First-principles data

formula, space group, case, functional, calculated lowest direct band-gap energy E_dir [eV], experiment
InAl₂GaP₃Sb, "P1, #1", -, HSE06, 1.466, -
tetragonal barium titanium oxide, "P4mm, #99", (100) in-plane biaxial strain of -1%, PBE0, 4.466, "unstrained BaTiO3 (P4mm): smallest direct gap = 3.05 eV (298 K, optical absorption)"